monoclinic SiSe2O8 (C2/c, monoclinic) by a fit to the RPA's screening (on r2SCAN's bands) → range-separation parameter μ 1.39 Å⁻¹
monoclinic GaMg2SbN4 (Pc, monoclinic) by a fit to the RPA's screening (on r2SCAN's bands) → range-separation parameter μ 1.34 Å⁻¹
monoclinic Al2Cu2SeS3 (C2, monoclinic) by a fit to the RPA's screening (on r2SCAN's bands) → range-separation parameter μ 1.27 Å⁻¹
Zn2GeSiN4 (Pmn21) by a fit to the RPA's screening (on r2SCAN's bands) → range-separation parameter μ 1.44 Å⁻¹
rhombohedral Al2C3N6 (R-3c, rhombohedral) by a fit to the RPA's screening (on r2SCAN's bands) → range-separation parameter μ 1.38 Å⁻¹
orthorhombic intermetallic K4ZnBi2 (C2221, orthorhombic) by a fit to the RPA's screening (on r2SCAN's bands) → range-separation parameter μ 1.01 Å⁻¹
wurtzite-derived cadmium germanium nitride by a fit to the RPA's screening (on r2SCAN's bands) → range-separation parameter μ 1.39 Å⁻¹
rhombohedral Sr3ScB3O9 (R-3, rhombohedral) by a fit to the RPA's screening (on r2SCAN's bands) → range-separation parameter μ 1.44 Å⁻¹
orthorhombic BiZn2O6As (Pnma, orthorhombic) by a fit to the RPA's screening (on r2SCAN's bands) → range-separation parameter μ 1.36 Å⁻¹
triclinic BiYCaSrO6 (P-1, triclinic) by a fit to the RPA's screening (on r2SCAN's bands) → range-separation parameter μ 1.38 Å⁻¹
cubic magnesium germanide by a fit to the RPA's screening (on r2SCAN's bands) → range-separation parameter μ 1.13 Å⁻¹
orthorhombic potassium copper niobium selenide KCu2NbSe4 (Ama2, orthorhombic) by a fit to the RPA's screening (on r2SCAN's bands) → range-separation parameter μ 1.21 Å⁻¹
Cd2SnGeP4 (I-4) by a fit to the RPA's screening (on r2SCAN's bands) → range-separation parameter μ 1.21 Å⁻¹
monoclinic cadmium zinc sulfide CdZn2S3 (Cc, monoclinic) by a fit to the RPA's screening (on r2SCAN's bands) → range-separation parameter μ 1.26 Å⁻¹
tetragonal silver magnesium gallium telluride AgMg2GaTe4 (I-4, tetragonal) by a fit to the RPA's screening (on r2SCAN's bands) → range-separation parameter μ 1.12 Å⁻¹
tetragonal Hg2GeSe4 (I-4, tetragonal) by a fit to the RPA's screening (on r2SCAN's bands) → range-separation parameter μ 1.20 Å⁻¹